r2SCAN run on Ca4I5Br3 in Cm finished: formation energy = -2.14 eV per atom
PBEsol run on α-PbO2-type germania, (100) slab, 4.3 Å thick film finished: surface energy = 1.49 J/m²
PET-OMAD-S (machine-learned potential) run on SnSi3 in P-4m2 finished: volume = 23.2 Å³ per atom
PBE run on defect chalcopyrite zinc indium selenide, neutral In vacancy defect (site 2 of 2), 35-atom supercell at -1% (001) epitaxial strain finished: net spin moment of the cell = 1 μB, largest spin moment on one atom = 0.126 μB
PBEsol run on Ni3Pd in Pmmn, (100) slab, 4.1 Å thick film finished: magnetic moment = 0.60 μB per atom
LDA run on GeC2O6 in C222 (remark: doubtful) finished: hole mass (harmonic mean over directions) = 1.993 m_e
PBE run on MnCdTe2 in Pmn21, (100) slab, 6.9 Å thick film (remark: not the ground state) finished: surface energy = 0.25 J/m²
PBE+D4 run on Cd4MgSe3Te2 in R3m finished: electron effective mass = 0.07 electron masses